Computed values

* pair of neutral In and Pb atoms in vacuum, lowest-energy electronic solution found, vs. two non-interacting atoms: scalar-relativistic Hartree-Fock (remark: not checked against measurements; lacks spin-orbit coupling, which matters here) energy relative to the separated atoms at R = 1.2 Å 150.2 eV, energy relative to the separated atoms at R = 1.3 Å 97.90 eV, energy relative to the separated atoms at R = 1.4 Å 64.23 eV, energy relative to the separated atoms at R = 1.5 Å 42.53 eV, energy relative to the separated atoms at R = 1.6 Å 28.39 eV, energy relative to the separated atoms at R = 1.8 Å 12.85 eV
* pair of neutral N and Y atoms in vacuum, lowest-energy electronic solution found, vs. two non-interacting atoms: scalar-relativistic CCSD(T) (remark: not checked against measurements) energy relative to the separated atoms at R = 0.15 Å 9086.4 eV, energy relative to the separated atoms at R = 0.2 Å 5304.6 eV, energy relative to the separated atoms at R = 0.25 Å 3430.7 eV, energy relative to the separated atoms at R = 0.3 Å 2277.2 eV, energy relative to the separated atoms at R = 0.35 Å 1555.4 eV, energy relative to the separated atoms at R = 0.4 Å 1095.1 eV
* pair of neutral Pd and Ir atoms in vacuum, lowest-energy electronic solution found, vs. two non-interacting atoms: scalar-relativistic r2SCAN (remark: not checked against measurements) energy relative to the separated atoms at R = 0.4 Å 7933.1 eV, energy relative to the separated atoms at R = 0.45 Å 5492.8 eV, energy relative to the separated atoms at R = 0.5 Å 3903.7 eV, energy relative to the separated atoms at R = 0.6 Å 2125.1 eV, energy relative to the separated atoms at R = 0.7 Å 1217.6 eV, energy relative to the separated atoms at R = 0.8 Å 707.2 eV
* pair of neutral Ge and Tl atoms in vacuum, lowest-energy electronic solution found, vs. two non-interacting atoms: scalar-relativistic ωB97M-V (remark: not checked against measurements) energy relative to the separated atoms at R = 0.8 Å 564.0 eV, energy relative to the separated atoms at R = 0.9 Å 349.1 eV, energy relative to the separated atoms at R = 1 Å 218.1 eV
* pair of neutral Mn and Nb atoms in vacuum, lowest-energy electronic solution found, vs. two non-interacting atoms: scalar-relativistic PBE0 (remark: not checked against measurements) energy relative to the separated atoms at R = 1.2 Å 29.78 eV, energy relative to the separated atoms at R = 1.3 Å 15.70 eV, energy relative to the separated atoms at R = 1.4 Å 7.615 eV, energy relative to the separated atoms at R = 1.5 Å 3.272 eV, energy relative to the separated atoms at R = 1.6 Å 1.027 eV, energy relative to the separated atoms at R = 1.8 Å -0.758 eV
* an isolated pair of neutral Na and Cu atoms, lowest electronic state found, relative to the separate atoms: scalar-relativistic Hartree-Fock (remark: not checked against measurements) energy relative to the separated atoms at R = 1 Å 50.83 eV, energy relative to the separated atoms at R = 1.1 Å 31.62 eV, energy relative to the separated atoms at R = 1.2 Å 20.15 eV, energy relative to the separated atoms at R = 1.3 Å 13.20 eV, energy relative to the separated atoms at R = 1.4 Å 8.875 eV, energy relative to the separated atoms at R = 1.5 Å 6.092 eV
* pair of neutral Co and Y atoms in vacuum, lowest-energy electronic solution found, vs. two non-interacting atoms: scalar-relativistic CCSD(T) (remark: not checked against measurements) energy relative to the separated atoms at R = 0.8 Å 293.7 eV, energy relative to the separated atoms at R = 0.9 Å 167.4 eV, energy relative to the separated atoms at R = 1 Å 97.96 eV, energy relative to the separated atoms at R = 1.1 Å 57.73 eV, energy relative to the separated atoms at R = 1.2 Å 33.41 eV, energy relative to the separated atoms at R = 1.8 Å -1.507 eV
* pair of neutral Ti and Zn atoms in vacuum, lowest-energy electronic solution found, vs. two non-interacting atoms: scalar-relativistic MP2 (remark: not checked against measurements) energy relative to the separated atoms at R = 1.8 Å 4.054 eV, energy relative to the separated atoms at R = 2 Å 1.915 eV, energy relative to the separated atoms at R = 2.2 Å 0.882 eV, energy relative to the separated atoms at R = 2.4 Å 0.433 eV
* pair of neutral Br and Re atoms in vacuum, lowest-energy electronic solution found, vs. two non-interacting atoms: scalar-relativistic r2SCAN (remark: not checked against measurements; lacks spin-orbit coupling, which matters here) energy relative to the separated atoms at R = 1.8 Å 2.530 eV, energy relative to the separated atoms at R = 2 Å -1.421 eV, energy relative to the separated atoms at R = 2.2 Å -2.701 eV
* pair of neutral Te and Ir atoms in vacuum, lowest-energy electronic solution found, vs. two non-interacting atoms: scalar-relativistic PBE0 (remark: not checked against measurements) energy relative to the separated atoms at R = 0.9 Å 503.1 eV, energy relative to the separated atoms at R = 1 Å 318.6 eV, energy relative to the separated atoms at R = 1.1 Å 204.2 eV
* pair of neutral Sc and Hg atoms in vacuum, lowest-energy electronic solution found, vs. two non-interacting atoms: scalar-relativistic PBE0 (remark: not checked against measurements) energy relative to the separated atoms at R = 1.3 Å 50.06 eV, energy relative to the separated atoms at R = 1.4 Å 34.36 eV, energy relative to the separated atoms at R = 1.5 Å 23.97 eV, energy relative to the separated atoms at R = 1.6 Å 16.69 eV, energy relative to the separated atoms at R = 1.8 Å 8.112 eV, energy relative to the separated atoms at R = 2 Å 3.876 eV
* pair of neutral P and Ni atoms in vacuum, lowest-energy electronic solution found, vs. two non-interacting atoms: scalar-relativistic MP2 (remark: not checked against measurements) energy relative to the separated atoms at R = 1.1 Å 30.02 eV, energy relative to the separated atoms at R = 1.2 Å 17.32 eV
* pair of neutral H and Kr atoms in vacuum, lowest-energy electronic solution found, vs. two non-interacting atoms: scalar-relativistic LDA (remark: not checked against measurements) energy relative to the separated atoms at R = 0.25 Å 468.4 eV, energy relative to the separated atoms at R = 0.3 Å 314.2 eV, energy relative to the separated atoms at R = 0.35 Å 222.9 eV, energy relative to the separated atoms at R = 0.4 Å 164.6 eV, energy relative to the separated atoms at R = 0.45 Å 124.6 eV, energy relative to the separated atoms at R = 0.5 Å 95.61 eV
* an isolated pair of neutral F and La atoms, lowest electronic state found, relative to the separate atoms: scalar-relativistic r2SCAN (remark: not checked against measurements; r2SCAN's free La atom has a configuration that isn't the lowest in CCSD(T)) energy relative to the separated atoms at R = 0.8 Å 199.0 eV, energy relative to the separated atoms at R = 0.9 Å 115.7 eV, energy relative to the separated atoms at R = 1 Å 66.40 eV, energy relative to the separated atoms at R = 1.1 Å 37.48 eV, energy relative to the separated atoms at R = 1.2 Å 20.38 eV, energy relative to the separated atoms at R = 1.3 Å 10.01 eV
* pair of neutral V and Ag atoms in vacuum, lowest-energy electronic solution found, vs. two non-interacting atoms: scalar-relativistic Hartree-Fock (remark: not checked against measurements) energy relative to the separated atoms at R = 0.25 Å 11041.3 eV, energy relative to the separated atoms at R = 0.3 Å 7177.5 eV, energy relative to the separated atoms at R = 0.35 Å 4824.5 eV, energy relative to the separated atoms at R = 0.4 Å 3373.0 eV, energy relative to the separated atoms at R = 0.45 Å 2428.3 eV, energy relative to the separated atoms at R = 0.5 Å 1796.8 eV
* pair of neutral Br and Tl atoms in vacuum, lowest-energy electronic solution found, vs. two non-interacting atoms: scalar-relativistic ωB97M-V (remark: not checked against measurements; lacks spin-orbit coupling, which matters here) energy relative to the separated atoms at R = 1.1 Å 155.9 eV, energy relative to the separated atoms at R = 1.2 Å 100.7 eV, energy relative to the separated atoms at R = 1.3 Å 65.70 eV, energy relative to the separated atoms at R = 1.4 Å 42.88 eV, energy relative to the separated atoms at R = 1.5 Å 27.65 eV, energy relative to the separated atoms at R = 1.6 Å 17.33 eV
* pair of neutral Ge and W atoms in vacuum, lowest-energy electronic solution found, vs. two non-interacting atoms: scalar-relativistic r2SCAN (remark: not checked against measurements) energy relative to the separated atoms at R = 0.8 Å 469.3 eV, energy relative to the separated atoms at R = 0.9 Å 285.2 eV
* pair of neutral Cl and Zr atoms in vacuum, lowest-energy electronic solution found, vs. two non-interacting atoms: scalar-relativistic ωB97M-V (remark: not checked against measurements) energy relative to the separated atoms at R = 2 Å -3.720 eV
* pair of neutral V and Kr atoms in vacuum, lowest-energy electronic solution found, vs. two non-interacting atoms: scalar-relativistic r2SCAN (remark: not checked against measurements; r2SCAN's free V atom has a configuration that isn't the lowest in CCSD(T)) energy relative to the separated atoms at R = 2.6 Å 0.122 eV, energy relative to the separated atoms at R = 2.8 Å 0.030 eV, energy relative to the separated atoms at R = 3 Å -0.006 eV
* an isolated pair of neutral Zr and Ta atoms, lowest electronic state found, relative to the separate atoms: scalar-relativistic MP2 (remark: not checked against measurements) energy relative to the separated atoms at R = 0.4 Å 6745.3 eV, energy relative to the separated atoms at R = 0.45 Å 4740.0 eV, energy relative to the separated atoms at R = 0.5 Å 3348.6 eV, energy relative to the separated atoms at R = 0.6 Å 1747.4 eV, energy relative to the separated atoms at R = 0.7 Å 989.3 eV, energy relative to the separated atoms at R = 0.8 Å 586.5 eV
* pair of neutral Zn and Hg atoms in vacuum, lowest-energy electronic solution found, vs. two non-interacting atoms: scalar-relativistic PBE0 (remark: not checked against measurements) energy relative to the separated atoms at R = 0.35 Å 8353.2 eV, energy relative to the separated atoms at R = 0.4 Å 5714.9 eV, energy relative to the separated atoms at R = 0.45 Å 4039.2 eV, energy relative to the separated atoms at R = 0.5 Å 2903.5 eV, energy relative to the separated atoms at R = 0.6 Å 1527.9 eV, energy relative to the separated atoms at R = 0.7 Å 850.4 eV
* an isolated pair of neutral Si and S atoms, lowest electronic state found, relative to the separate atoms: scalar-relativistic MP2 (remark: not checked against measurements) energy relative to the separated atoms at R = 0.45 Å 807.7 eV, energy relative to the separated atoms at R = 0.5 Å 594.4 eV, energy relative to the separated atoms at R = 0.6 Å 339.5 eV, energy relative to the separated atoms at R = 0.7 Å 208.1 eV, energy relative to the separated atoms at R = 0.8 Å 134.7 eV, energy relative to the separated atoms at R = 0.9 Å 90.10 eV
* pair of neutral Y and Cs atoms in vacuum, lowest-energy electronic solution found, vs. two non-interacting atoms: scalar-relativistic ωB97M-V (remark: not checked against measurements) energy relative to the separated atoms at R = 2.4 Å 2.198 eV, energy relative to the separated atoms at R = 2.6 Å 1.013 eV, energy relative to the separated atoms at R = 2.8 Å 0.419 eV, energy relative to the separated atoms at R = 3 Å 0.116 eV, energy relative to the separated atoms at R = 3.25 Å -0.053 eV
* an isolated pair of neutral Fe and Hf atoms, lowest electronic state found, relative to the separate atoms: scalar-relativistic r2SCAN (remark: not checked against measurements) energy relative to the separated atoms at R = 0.3 Å 10259.2 eV, energy relative to the separated atoms at R = 0.35 Å 6801.6 eV, energy relative to the separated atoms at R = 0.4 Å 4591.4 eV, energy relative to the separated atoms at R = 0.45 Å 3180.4 eV, energy relative to the separated atoms at R = 0.5 Å 2264.7 eV, energy relative to the separated atoms at R = 0.6 Å 1213.0 eV
* pair of neutral S and Co atoms in vacuum, lowest-energy electronic solution found, vs. two non-interacting atoms: scalar-relativistic PBE0 (remark: not checked against measurements) energy relative to the separated atoms at R = 1.1 Å 32.89 eV, energy relative to the separated atoms at R = 1.2 Å 19.99 eV, energy relative to the separated atoms at R = 1.3 Å 11.50 eV, energy relative to the separated atoms at R = 1.4 Å 5.514 eV, energy relative to the separated atoms at R = 1.5 Å 1.631 eV, energy relative to the separated atoms at R = 1.6 Å -0.808 eV
* an isolated pair of neutral F and Au atoms, lowest electronic state found, relative to the separate atoms: scalar-relativistic PBE0 (remark: not checked against measurements) energy relative to the separated atoms at R = 1.2 Å 23.73 eV, energy relative to the separated atoms at R = 1.3 Å 12.33 eV, energy relative to the separated atoms at R = 1.4 Å 5.456 eV, energy relative to the separated atoms at R = 1.5 Å 1.415 eV, energy relative to the separated atoms at R = 1.6 Å -0.876 eV, energy relative to the separated atoms at R = 1.8 Å -2.681 eV
* pair of neutral Mn and Hg atoms in vacuum, lowest-energy electronic solution found, vs. two non-interacting atoms: scalar-relativistic r2SCAN (remark: not checked against measurements) energy relative to the separated atoms at R = 0.3 Å 10971.5 eV, energy relative to the separated atoms at R = 0.35 Å 7268.9 eV, energy relative to the separated atoms at R = 0.4 Å 4940.9 eV, energy relative to the separated atoms at R = 0.45 Å 3478.1 eV, energy relative to the separated atoms at R = 0.5 Å 2517.7 eV, energy relative to the separated atoms at R = 0.6 Å 1370.7 eV
* pair of neutral Mn and W atoms in vacuum, lowest-energy electronic solution found, vs. two non-interacting atoms: scalar-relativistic LDA (remark: not checked against measurements) energy relative to the separated atoms at R = 0.3 Å 10157.4 eV, energy relative to the separated atoms at R = 0.35 Å 6742.9 eV, energy relative to the separated atoms at R = 0.4 Å 4565.4 eV, energy relative to the separated atoms at R = 0.45 Å 3171.6 eV, energy relative to the separated atoms at R = 0.5 Å 2264.9 eV, energy relative to the separated atoms at R = 0.6 Å 1219.7 eV
* an isolated pair of neutral Ru and Re atoms, lowest electronic state found, relative to the separate atoms: scalar-relativistic PBE0 (remark: not checked against measurements; lacks spin-orbit coupling, which matters here) energy relative to the separated atoms at R = 1.1 Å 135.3 eV, energy relative to the separated atoms at R = 1.2 Å 79.72 eV, energy relative to the separated atoms at R = 1.3 Å 45.79 eV, energy relative to the separated atoms at R = 1.4 Å 25.13 eV, energy relative to the separated atoms at R = 1.5 Å 12.73 eV, energy relative to the separated atoms at R = 1.6 Å 5.471 eV
* pair of neutral Sr and Ta atoms in vacuum, lowest-energy electronic solution found, vs. two non-interacting atoms: scalar-relativistic r2SCAN (remark: not checked against measurements; lacks spin-orbit coupling, which matters here) energy relative to the separated atoms at R = 1.1 Å 144.0 eV, energy relative to the separated atoms at R = 1.2 Å 93.80 eV, energy relative to the separated atoms at R = 1.3 Å 61.50 eV, energy relative to the separated atoms at R = 1.4 Å 40.62 eV, energy relative to the separated atoms at R = 1.5 Å 26.81 eV, energy relative to the separated atoms at R = 1.6 Å 17.48 eV
* an isolated pair of neutral Cu and Hg atoms, lowest electronic state found, relative to the separate atoms: scalar-relativistic LDA (remark: not checked against measurements) energy relative to the separated atoms at R = 1.4 Å 29.93 eV, energy relative to the separated atoms at R = 1.5 Å 18.56 eV, energy relative to the separated atoms at R = 1.6 Å 11.24 eV, energy relative to the separated atoms at R = 1.8 Å 3.530 eV, energy relative to the separated atoms at R = 2 Å 0.474 eV, energy relative to the separated atoms at R = 2.2 Å -0.608 eV
* pair of neutral Sn and Hg atoms in vacuum, lowest-energy electronic solution found, vs. two non-interacting atoms: scalar-relativistic PBE0 (remark: not checked against measurements) energy relative to the separated atoms at R = 1.5 Å 39.46 eV, energy relative to the separated atoms at R = 1.6 Å 25.63 eV, energy relative to the separated atoms at R = 1.8 Å 10.60 eV, energy relative to the separated atoms at R = 2 Å 4.047 eV, energy relative to the separated atoms at R = 2.2 Å 1.212 eV, energy relative to the separated atoms at R = 2.4 Å 0.039 eV